Relaxed structures from a DFT study of In on Al's site near the interface of amorphous Al2O3 on amorphous InGa3Zn2O8

They can include metastable forms and reference structures, such as a clean host or a free molecule. Learned potentials proposed many of the starting structures, and made any amorphous part.

A periodic cell (Al51Ga30In11O158Zn20), relaxed in r2SCAN:
270
Lattice="11 0 0 0 11 0 0 0 25.3497" pbc="T T T"
Ga 8.364 3.885 0.225
O 7.861 9.376 0.228
O 0.286 9.905 0.279
In 2.514 3.9 0.421
Zn 7.55 0.328 0.703
Zn 3.618 0.681 0.683
O 5.627 7.19 0.765
Ga 9.582 9.094 0.92
Ga 5.544 5.231 0.957
Ga 3.417 7.329 1.013
O 5.784 3.191 1.205
O 8.936 5.446 1.164
O 3.684 5.461 1.164
In 10.964 6.186 1.248
O 1.501 7.722 1.206
O 8.977 2.807 1.615
O 2.989 2.296 1.672
Zn 10.921 2.87 1.686
O 3.288 10.112 1.73
O 0.364 0.99 1.757
Zn 1.439 9.708 1.896
O 8.973 10.554 2.131
O 6.261 0.348 2.174
O 0.768 4.466 2.325
O 9.844 7.794 2.316
Ga 6.021 2.09 2.613
O 5.998 5.495 2.803
Zn 8.286 6.403 2.762
O 3.905 7.817 2.78
Ga 10.281 0.381 3.14
O 7.243 7.99 3.124
Zn 8.674 3.676 3.264
Ga 5.601 7.277 3.301
Ga 2.8 2.008 3.447
Ga 3.832 9.869 3.453
In 7.269 10.007 3.459
O 0.36 9.829 3.587
O 4.628 2.534 3.856
O 7.256 2.452 3.943
Zn 4.736 4.568 3.874
O 0.924 6.721 3.882
Ga 10.683 8.077 3.946
O 2.835 0.347 4.131
Ga 1.243 4.816 4.073
O 9.995 1.847 4.27
O 8.716 5.236 4.298
Zn 2.77 7.142 4.332
O 5.4 9.794 4.401
O 1.733 2.946 4.569
O 3.085 5.21 4.668
O 8.621 10.681 4.928
O 2.928 8.925 5.03
O 5.127 7.235 5.139
Zn 1.57 10.349 5.122
Ga 8.298 1.522 5.199
Ga 5.479 2.458 5.548
O 5.884 4.268 5.601
O 9.964 7.989 5.601
Zn 10.697 2.892 5.838
O 0.499 4.689 5.818
Ga 4.597 8.861 5.963
O 6.646 1.172 6.139
In 7.793 4.992 6.19
Zn 4.788 5.855 6.365
O 8.75 2.865 6.483
In 2.422 3.846 6.51
Zn 10.708 6.331 6.536
O 4.037 2.438 6.72
In 9.089 9.565 6.677
O 0.487 10.289 6.661
O 4.501 10.458 6.986
O 7.047 9.167 7.192
O 1.331 7.074 7.332
O 0.937 2.437 7.42
Ga 6.277 10.815 7.377
O 9.171 5.744 7.475
O 6.298 6.023 7.616
Zn 1.467 0.556 7.749
O 3.627 5.092 7.713
Ga 0.819 8.734 7.734
O 4.176 8.055 7.772
O 8.828 0.238 8.075
Ga 4.419 1.917 8.433
In 8.003 2.199 8.439
O 10.083 8.802 8.441
Zn 2.832 6.706 8.603
O 6.094 1.155 8.708
Ga 3.816 9.798 8.663
In 6.145 7.832 8.751
O 1.974 9.575 8.844
O 3.111 0.758 8.885
Ga 5.414 4.827 8.878
O 7.088 3.982 9.029
Ga 0.335 2.734 9.178
Zn 8.733 5.089 9.21
O 9.611 3.208 9.501
O 4.478 3.304 9.631
O 5.431 9.699 9.626
O 0.209 0.889 9.697
O 1.596 3.956 9.771
Ga 9.562 10.931 9.778
O 4.861 6.29 9.919
Ga 9.452 7.913 9.905
O 7.711 7.414 10.019
Zn 1.873 0.119 10.36
O 9.921 6.205 10.393
O 1.873 6.981 10.386
Zn 6.249 0.221 10.567
O 8.169 0.975 10.559
Ga 3.069 3.368 10.798
O 9.825 9.48 10.965
In 0.673 5.395 11.07
O 2.918 9.853 11.285
O 2.438 1.791 11.521
In 9.104 2.546 11.649
Ga 4.554 6.31 11.714
Zn 7.915 6.293 11.721
Ga 2.113 8.285 11.677
O 10.988 3.465 11.941
O 3.569 4.669 12.02
O 5.291 0.995 12.076
O 8.237 4.432 12.156
Zn 3.626 0.169 12.535
O 6.136 6.855 12.471
O 3.455 7.46 12.647
O 10.283 1.071 12.825
Ga 1.05 1.617 12.79
Ga 9.907 9.14 12.828
O 8.586 7.833 12.937
O 0.659 8.33 12.936
O 0.524 5.646 13.167
Ga 6.179 1.844 13.409
O 1.924 0.13 13.511
Ga 6.867 8.229 13.546
O 8.028 2.092 13.625
Al 0.039 4.049 13.643
O 6.003 3.659 13.655
Zn 4.123 4.115 13.761
Al 7.841 4.062 13.844
O 6.623 10.018 13.779
O 1.298 2.9 14.071
Al 0.678 7.028 14.187
O 9.761 10.02 14.439
Ga 9.469 0.941 14.598
O 9.572 3.998 14.599
In 3.836 7.641 14.679
O 7.562 5.572 14.814
O 4.297 5.626 15.039
O 5.549 1.352 15.13
O 5.982 7.599 15.123
O 3.488 9.619 15.13
O 2.035 6.678 15.186
Al 2.002 10.582 15.159
O 10.366 7.285 15.295
Al 6.528 10.841 15.313
O 3.325 3.413 15.511
Al 5.956 5.765 15.653
Al 8.825 6.492 15.76
O 8.118 0.37 15.919
O 10.589 1.9 15.894
Al 1.478 2.543 15.857
Al 2.603 5.116 15.888
Al 10.025 8.994 15.949
O 2.315 1.011 16.088
O 8.362 8.22 16.148
O 0.746 9.672 16.058
Al 4.84 2.695 16.18
O 0.893 4.28 16.166
Al 9.909 3.574 16.41
O 5.899 4.103 16.507
O 5.839 9.814 16.538
Al 6.682 8.225 16.777
Al 4.154 9.473 16.799
O 9.079 5.182 16.949
O 8.194 2.867 16.955
O 4.143 7.753 17.055
O 6.776 6.369 17.209
Al 7.417 4.405 17.395
Al 8.076 1.212 17.49
O 2.751 5.349 17.623
O 4.408 1.953 17.681
O 2.972 10.255 17.717
Al 1.23 9.65 17.806
O 1.644 2.56 17.856
Al 2.769 1.071 17.966
O 10.308 9.128 18.133
O 10.393 3.47 18.244
Al 1.292 4.372 18.242
Al 2.994 7.021 18.167
O 1.518 7.977 18.24
O 6.643 0.63 18.345
O 9.465 0.825 18.511
O 6.963 8.548 18.502
O 0.981 0.226 18.633
Al 0.024 1.829 18.601
O 0.232 5.755 18.582
Al 9.59 5.066 18.975
Al 7.368 6.84 18.961
Al 10.869 7.451 18.967
O 7.627 4.783 19.112
O 9.111 6.875 19.108
Al 5.244 1.573 19.231
Al 6.495 10.084 19.408
Al 9.573 10.256 19.368
O 3.509 0.972 19.711
O 4.839 9.378 19.67
O 3.579 6.836 19.801
O 1.979 4.279 20.048
O 6.067 2.929 20.141
O 6.073 6.456 20.113
O 0.559 1.906 20.313
O 8.076 10.092 20.252
Al 1.085 0.161 20.516
Al 6.248 4.715 20.536
O 5.834 0.481 20.643
O 2.211 9.756 20.61
O 9.901 4.713 20.698
O 0.302 7.507 20.689
Al 5.017 7.851 20.657
Al 3.885 10.491 20.695
Al 3.041 5.509 20.809
O 10.543 10.327 20.807
Al 1.42 3.074 21.236
O 4.47 4.62 21.394
Al 6.673 1.84 21.493
Al 1.841 8.16 21.547
Al 0.161 5.838 21.554
O 6.357 8.595 21.644
O 1.921 6.265 21.941
O 3.702 8.223 21.907
Al 7.717 9.582 21.914
O 8.352 2.356 21.982
O 7.285 4.891 22.044
Al 8.97 4.225 22.152
O 1.115 0.39 22.314
O 2.784 2.461 22.255
O 0.543 4.013 22.411
O 4.023 10.947 22.501
Al 10.729 10.175 22.618
Al 4.222 3.41 22.665
O 9.199 9.062 22.747
O 9.886 6.041 22.785
O 7.211 0.105 22.88
O 5.719 2.48 22.852
Al 2.587 0.842 23.059
O 0.916 8.821 23.053
Al 8.542 1.37 23.472
Al 6.661 5.772 23.456
O 5.087 6.395 23.474
Al 4.294 7.916 23.506
Al 5.479 10.804 23.541
Al 9.331 7.475 23.562
O 10.039 0.488 23.896
O 9.337 3.773 23.946
Al 0.1 3.991 24.076
O 7.663 7.111 24.062
O 5.457 9.148 24.176
O 4.107 3.499 24.428
O 2.173 0.576 24.717
O 2.962 8.015 24.658
Al 5.765 2.613 24.767
O 6.697 4.577 24.831
Al 1.133 8.386 24.793
O 5.193 0.876 24.911
O 7.595 1.936 24.874
O 0.975 5.189 25.01
O 10.342 7.707 25.004
O 0.571 2.616 25.09
Al 6.653 8.193 25.084
Al 0.458 0.765 25.232

A periodic cell (Al51Ga30In11O158Zn20), relaxed in HSE06:
270
Lattice="11 0 0 0 11 0 0 0 25.3497" pbc="T T T"
O 7.872 9.369 0.198
Ga 8.346 3.941 0.269
O 0.288 9.913 0.272
In 2.534 3.899 0.404
O 5.599 7.195 0.618
Zn 7.515 0.303 0.653
Zn 3.604 0.687 0.693
Ga 5.544 5.257 0.945
Ga 9.587 9.098 0.917
Ga 3.456 7.348 0.97
O 3.689 5.475 1.09
O 8.954 5.511 1.101
O 5.816 3.207 1.195
O 1.532 7.731 1.161
In 10.994 6.208 1.252
O 9.005 2.873 1.618
O 0.345 1.005 1.749
O 2.989 2.314 1.678
Zn 10.95 2.893 1.68
O 3.281 10.117 1.74
Zn 1.434 9.701 1.9
O 8.98 10.547 2.126
O 6.29 0.364 2.177
O 0.759 4.496 2.339
O 9.871 7.803 2.304
Ga 6.049 2.104 2.613
O 3.94 7.812 2.739
O 5.979 5.545 2.773
Zn 8.293 6.401 2.757
Ga 10.273 0.392 3.141
O 7.24 8.008 3.054
Zn 8.726 3.623 3.338
Ga 5.611 7.314 3.357
Ga 2.829 2.026 3.463
Ga 3.837 9.887 3.458
In 7.285 10.012 3.455
O 0.362 9.849 3.592
O 7.27 2.435 3.95
O 4.655 2.545 3.852
Zn 4.764 4.586 3.891
O 0.918 6.74 3.868
Ga 10.681 8.096 3.955
O 2.845 0.36 4.131
Ga 1.261 4.826 4.086
O 9.981 1.858 4.28
O 8.673 5.235 4.294
Zn 2.773 7.151 4.273
O 5.415 9.741 4.368
O 1.765 2.969 4.573
O 3.096 5.236 4.639
O 8.616 10.677 4.938
O 2.945 8.927 4.991
Zn 1.586 10.352 5.145
Ga 8.278 1.503 5.23
O 5.142 7.227 5.165
Ga 5.469 2.456 5.566
O 5.886 4.266 5.601
O 9.935 8.005 5.59
O 0.497 4.691 5.813
Zn 10.662 2.908 5.915
Ga 4.589 8.853 5.968
O 6.619 1.153 6.142
In 7.773 4.989 6.2
Zn 4.764 5.848 6.399
O 8.721 2.848 6.502
In 2.394 3.83 6.539
Zn 10.702 6.349 6.546
O 4.036 2.457 6.735
In 9.088 9.572 6.708
O 0.508 10.278 6.687
O 4.492 10.448 6.967
O 7.055 9.184 7.214
O 1.308 7.093 7.359
Ga 6.251 10.811 7.419
O 0.925 2.449 7.469
O 9.163 5.713 7.456
O 6.274 6.014 7.642
O 3.578 5.093 7.71
O 4.166 8.056 7.768
Ga 0.817 8.745 7.793
Zn 1.383 0.536 7.89
O 8.859 0.247 8.117
O 10.067 8.769 8.441
Ga 4.41 1.94 8.451
In 8.003 2.193 8.486
Zn 2.804 6.696 8.626
Ga 3.797 9.808 8.65
O 6.086 1.178 8.72
In 6.122 7.837 8.759
O 3.134 0.752 8.899
Ga 5.43 4.842 8.94
O 1.973 9.588 8.895
O 7.093 3.984 9.049
Zn 8.758 5.082 9.209
Ga 0.349 2.747 9.254
O 9.61 3.202 9.51
O 4.451 3.331 9.638
O 5.435 9.731 9.572
O 0.255 0.883 9.731
O 1.568 4.03 9.786
Ga 9.575 10.984 9.838
Ga 9.407 7.94 9.922
O 4.855 6.306 9.958
O 7.677 7.422 10.024
O 9.89 6.237 10.411
O 1.885 6.986 10.431
Zn 2.049 0.21 10.507
Zn 6.174 0.247 10.611
O 8.156 1.016 10.579
Ga 3.038 3.429 10.812
O 9.775 9.496 10.984
In 0.64 5.446 11.1
O 2.987 9.815 11.358
O 2.318 1.904 11.497
In 9.065 2.585 11.68
Zn 7.872 6.306 11.742
Ga 2.139 8.274 11.737
Ga 4.515 6.352 11.763
O 10.896 3.571 11.934
O 3.594 4.687 12.034
O 5.238 0.88 12.184
O 8.15 4.432 12.186
O 6.11 6.886 12.496
Ga 1.047 1.615 12.832
O 3.417 7.425 12.772
Ga 9.897 9.116 12.84
O 10.244 1.159 12.852
O 0.636 8.316 12.937
Zn 3.773 10.698 12.926
O 8.554 7.839 12.966
O 0.594 5.65 13.208
O 1.82 0.134 13.519
Ga 6.136 1.796 13.46
Al 0.003 4.078 13.637
Ga 6.838 8.223 13.589
O 7.985 2.094 13.668
O 5.963 3.614 13.725
Zn 4.117 4.158 13.781
Al 7.788 4.039 13.872
O 6.559 9.989 13.88
O 1.258 2.942 14.071
Al 0.73 7.041 14.208
O 9.73 10.025 14.438
Ga 9.413 0.944 14.602
O 9.547 4.038 14.617
O 3.558 9.739 14.692
O 7.533 5.544 14.858
In 3.837 7.752 14.869
O 4.271 5.668 15.088
O 5.508 1.335 15.187
O 5.997 7.58 15.189
Al 2.07 10.572 15.157
O 2.031 6.726 15.292
O 10.365 7.265 15.261
Al 6.415 10.799 15.415
O 3.308 3.428 15.515
Al 5.932 5.761 15.692
Al 8.846 6.45 15.736
Al 1.445 2.557 15.833
O 8.047 0.348 15.943
O 10.553 1.91 15.895
Al 2.6 5.121 15.894
Al 10.041 8.97 15.9
O 0.775 9.617 16.012
O 2.289 1.039 16.061
Al 4.816 2.7 16.188
O 0.878 4.283 16.194
O 8.403 8.177 16.177
Al 9.883 3.561 16.411
O 5.874 4.101 16.544
O 5.78 9.735 16.649
Al 6.745 8.196 16.79
O 8.178 2.857 16.985
O 9.07 5.174 16.975
O 4.086 7.729 17.156
O 6.763 6.347 17.256
Al 7.403 4.397 17.401
Al 8.051 1.19 17.505
O 2.949 10.238 17.521
O 2.734 5.289 17.641
O 4.41 1.943 17.693
Al 4.39 9.36 17.656
Al 1.224 9.624 17.748
Al 2.763 1.06 17.9
O 1.633 2.544 17.85
O 10.316 9.116 18.127
O 10.402 3.474 18.249
Al 1.246 4.349 18.206
Al 2.903 6.938 18.179
O 1.511 7.987 18.299
O 6.649 0.578 18.406
O 9.491 0.833 18.471
O 6.948 8.5 18.549
O 0.993 0.193 18.601
Al 0.039 1.819 18.565
O 0.232 5.771 18.568
Al 9.598 5.066 18.956
Al 7.362 6.784 18.987
Al 10.848 7.456 18.986
O 7.614 4.753 19.131
O 9.101 6.857 19.139
Al 5.252 1.523 19.228
Al 9.638 10.29 19.339
O 4.734 9.366 19.441
Al 6.547 9.988 19.571
O 3.479 0.914 19.665
O 3.574 6.798 19.795
O 1.945 4.289 20.058
O 6.099 2.823 20.199
O 6.073 6.403 20.154
O 0.572 1.885 20.282
O 8.167 10.217 20.262
Al 1.131 0.153 20.478
Al 6.257 4.63 20.543
O 5.721 0.377 20.64
Al 4.994 7.79 20.577
O 2.242 9.747 20.606
O 9.924 4.723 20.683
O 0.298 7.477 20.711
Al 3.908 10.498 20.715
Al 3.046 5.472 20.816
O 10.605 10.295 20.781
Al 1.416 3.055 21.215
O 6.369 8.809 21.248
O 4.471 4.554 21.366
Al 1.838 8.166 21.53
Al 6.709 1.692 21.563
Al 0.191 5.811 21.555
O 3.759 8.283 21.837
O 1.956 6.279 21.948
Al 7.744 9.666 21.895
O 8.381 2.377 21.958
O 7.301 4.869 22.041
Al 8.978 4.226 22.099
O 2.778 2.454 22.244
O 1.117 0.402 22.285
O 0.551 4.001 22.402
O 3.993 10.957 22.52
Al 4.239 3.359 22.648
Al 10.742 10.205 22.594
O 9.197 9.082 22.731
O 7.127 0.145 22.774
O 9.905 5.977 22.823
O 5.722 2.429 22.866
O 0.919 8.837 23.036
Al 2.566 0.849 23.059
O 5.119 6.437 23.291
Al 6.666 5.775 23.421
Al 9.364 7.475 23.533
Al 4.302 7.932 23.456
Al 5.473 10.848 23.516
Al 8.779 1.743 23.572
O 10.082 0.567 23.904
O 9.352 3.612 23.928
O 7.67 7.14 23.962
O 5.529 9.146 24.027
Al 0.121 3.999 24.068
O 4.122 3.48 24.41
O 2.987 8.048 24.614
O 2.172 0.583 24.714
Al 5.772 2.589 24.77
O 6.713 4.622 24.821
Al 1.143 8.409 24.778
O 5.21 0.851 24.939
O 7.596 1.955 24.882
O 0.977 5.185 25.014
O 10.357 7.723 24.977
Al 6.676 8.204 25.013
O 0.607 2.633 25.086
Al 0.469 0.774 25.245

A periodic cell (Al51Ga30In11O158Zn20, charge -1, net moment 1 μB), relaxed in HSE06:
270
Lattice="11 0 0 0 11 0 0 0 25.3497" pbc="T T T"
O 7.881 9.376 0.178
Ga 8.346 3.958 0.266
O 0.293 9.916 0.258
In 2.527 3.905 0.42
O 5.588 7.193 0.58
Zn 7.554 0.32 0.668
Zn 3.606 0.686 0.699
Ga 5.541 5.258 0.944
Ga 9.591 9.101 0.909
Ga 3.46 7.358 0.964
O 3.688 5.484 1.081
O 8.962 5.527 1.079
O 1.537 7.738 1.149
O 5.817 3.215 1.187
In 0.007 6.211 1.263
O 9.003 2.881 1.601
O 0.344 0.997 1.747
O 2.994 2.31 1.673
Zn 10.947 2.884 1.687
O 3.285 10.101 1.722
Zn 1.43 9.711 1.899
O 8.984 10.559 2.102
O 6.291 0.37 2.162
O 0.792 4.483 2.313
O 9.872 7.811 2.292
Ga 6.048 2.109 2.609
Zn 8.292 6.406 2.744
O 3.947 7.81 2.734
O 5.981 5.553 2.763
O 7.235 8.02 3.012
Ga 10.267 0.388 3.152
Zn 8.748 3.614 3.344
Ga 5.618 7.321 3.366
Ga 3.838 9.877 3.445
Ga 2.833 2.026 3.462
In 7.285 10.02 3.452
O 0.363 9.846 3.587
O 4.656 2.547 3.846
O 0.914 6.732 3.822
O 7.275 2.443 3.935
Zn 4.77 4.592 3.892
Ga 10.679 8.092 3.951
O 2.846 0.351 4.11
Ga 1.266 4.818 4.075
O 9.979 1.886 4.257
O 8.682 5.247 4.274
Zn 2.764 7.149 4.262
O 5.416 9.73 4.356
O 1.766 2.968 4.566
O 3.095 5.243 4.628
O 8.646 10.687 4.909
O 2.948 8.919 4.983
Zn 1.592 10.349 5.144
Ga 8.279 1.511 5.222
O 5.161 7.224 5.169
Ga 5.466 2.459 5.567
O 5.886 4.269 5.593
O 9.938 7.999 5.586
O 0.496 4.699 5.799
Zn 10.659 2.916 5.914
Ga 4.592 8.848 5.965
O 6.617 1.141 6.115
In 7.785 5 6.184
Zn 4.778 5.844 6.405
O 8.712 2.86 6.495
In 2.393 3.838 6.543
Zn 10.706 6.35 6.55
O 4.031 2.454 6.732
In 9.096 9.578 6.702
O 0.521 10.271 6.691
O 4.494 10.446 6.962
O 7.056 9.182 7.205
O 1.313 7.089 7.366
Ga 6.258 10.813 7.405
O 0.917 2.455 7.463
O 9.168 5.716 7.464
O 3.593 5.091 7.72
O 6.287 6.008 7.651
O 4.17 8.052 7.761
Ga 0.823 8.743 7.805
Zn 1.383 0.546 7.877
O 8.854 0.251 8.115
Ga 4.405 1.937 8.449
O 10.069 8.77 8.447
In 7.996 2.203 8.481
Zn 2.812 6.695 8.629
Ga 3.8 9.804 8.644
O 6.083 1.173 8.712
In 6.128 7.839 8.754
O 3.128 0.746 8.893
Ga 5.427 4.839 8.947
O 1.982 9.567 8.919
O 7.088 3.984 9.102
Ga 0.343 2.744 9.247
Zn 8.749 5.08 9.208
O 9.606 3.202 9.52
O 4.448 3.32 9.648
O 5.424 9.721 9.584
O 0.252 0.881 9.735
O 1.566 4.021 9.794
Ga 9.569 10.978 9.836
Ga 9.405 7.938 9.922
O 4.849 6.309 9.961
O 7.671 7.437 10.042
O 9.875 6.234 10.432
O 1.885 6.98 10.441
Zn 2.038 0.199 10.496
Zn 6.174 0.241 10.608
O 8.147 1.004 10.592
Ga 3.036 3.419 10.816
O 9.778 9.491 10.994
In 0.634 5.439 11.095
O 2.972 9.821 11.384
O 2.327 1.891 11.511
In 9.058 2.584 11.67
Zn 7.875 6.299 11.738
Ga 2.135 8.272 11.738
Ga 4.512 6.349 11.762
O 10.896 3.56 11.941
O 3.594 4.682 12.04
O 5.237 0.874 12.196
O 8.153 4.428 12.207
O 6.109 6.872 12.509
Ga 1.041 1.617 12.831
O 3.415 7.421 12.778
Ga 9.895 9.108 12.839
O 10.238 1.164 12.865
Zn 3.757 10.712 12.933
O 8.557 7.825 12.989
O 0.637 8.315 12.952
O 0.591 5.644 13.212
O 1.809 0.14 13.541
Ga 6.136 1.791 13.466
Al 10.997 4.072 13.636
Ga 6.838 8.214 13.589
O 7.982 2.091 13.691
O 5.961 3.607 13.748
Zn 4.115 4.154 13.782
Al 7.788 4.029 13.885
O 6.563 9.979 13.891
O 1.253 2.94 14.081
Al 0.732 7.033 14.21
O 9.728 10.02 14.439
Ga 9.413 0.942 14.605
O 9.55 4.04 14.631
O 3.553 9.738 14.706
O 7.531 5.532 14.875
In 3.837 7.75 14.864
O 4.27 5.664 15.096
O 5.509 1.328 15.198
O 5.997 7.574 15.196
Al 2.065 10.569 15.169
O 2.032 6.721 15.298
O 10.37 7.257 15.269
Al 6.418 10.795 15.421
O 3.307 3.423 15.522
Al 5.929 5.757 15.699
Al 8.85 6.443 15.736
Al 1.444 2.554 15.838
O 10.553 1.907 15.911
Al 2.603 5.117 15.899
Al 10.039 8.965 15.89
O 8.05 0.34 15.952
O 0.766 9.617 16.026
O 2.286 1.037 16.075
Al 4.816 2.696 16.192
O 0.881 4.281 16.208
O 8.407 8.169 16.185
Al 9.884 3.559 16.418
O 5.869 4.099 16.559
O 5.78 9.731 16.655
Al 6.746 8.192 16.793
O 8.177 2.856 16.988
O 9.071 5.174 16.983
O 4.086 7.726 17.16
O 6.76 6.344 17.264
Al 7.403 4.397 17.405
Al 8.05 1.188 17.508
O 2.944 10.233 17.53
O 2.737 5.287 17.647
O 4.407 1.939 17.698
Al 4.387 9.356 17.657
Al 1.218 9.621 17.761
Al 2.76 1.057 17.907
O 1.634 2.544 17.861
Al 1.245 4.349 18.207
Al 2.905 6.936 18.183
O 10.319 9.114 18.151
O 10.399 3.473 18.254
O 1.511 7.981 18.302
O 6.648 0.576 18.407
O 9.489 0.834 18.478
O 0.99 0.195 18.605
Al 0.037 1.819 18.567
O 0.23 5.77 18.571
O 6.952 8.499 18.551
Al 9.598 5.064 18.959
Al 7.362 6.782 18.989
Al 10.845 7.455 18.992
O 7.615 4.748 19.134
O 9.099 6.854 19.147
Al 5.249 1.517 19.231
Al 9.637 10.292 19.349
O 4.734 9.361 19.44
Al 6.545 9.984 19.574
O 3.475 0.908 19.671
O 3.575 6.798 19.799
O 1.942 4.293 20.06
O 6.099 2.818 20.196
O 6.071 6.399 20.151
O 0.57 1.889 20.285
O 8.164 10.219 20.266
Al 1.13 0.158 20.482
Al 6.255 4.625 20.542
O 5.718 0.372 20.638
Al 4.996 7.785 20.584
O 2.233 9.745 20.598
O 9.927 4.719 20.685
O 0.297 7.475 20.714
Al 3.903 10.487 20.719
Al 3.046 5.472 20.818
O 10.601 10.305 20.79
Al 1.415 3.058 21.218
O 6.373 8.804 21.244
O 4.468 4.547 21.358
Al 1.835 8.17 21.531
Al 6.708 1.689 21.564
Al 0.192 5.81 21.56
O 3.759 8.305 21.83
O 1.96 6.285 21.948
Al 7.741 9.667 21.899
O 8.379 2.377 21.954
O 7.3 4.87 22.036
Al 8.976 4.23 22.099
O 2.778 2.457 22.241
O 1.123 0.406 22.285
O 0.558 4.01 22.404
O 3.991 10.96 22.518
Al 10.741 10.213 22.601
Al 4.238 3.363 22.65
O 9.198 9.084 22.728
O 7.119 0.146 22.767
O 9.897 5.982 22.815
O 5.721 2.433 22.861
O 0.92 8.843 23.03
Al 2.57 0.855 23.062
O 5.12 6.448 23.236
Al 6.663 5.783 23.413
Al 4.306 7.939 23.449
Al 9.363 7.478 23.533
Al 5.47 10.854 23.518
Al 8.784 1.754 23.571
O 10.081 0.57 23.896
O 9.353 3.616 23.917
O 7.666 7.147 23.951
O 5.531 9.152 24.019
Al 0.124 4 24.071
O 4.119 3.491 24.408
O 2.988 8.048 24.6
O 2.173 0.587 24.713
Al 5.769 2.593 24.769
O 6.712 4.63 24.809
Al 1.144 8.411 24.774
O 5.195 0.862 24.928
O 7.592 1.956 24.871
O 0.977 5.192 25.006
O 10.362 7.725 24.968
Al 6.68 8.215 25.01
O 0.601 2.631 25.081
Al 0.472 0.776 25.248
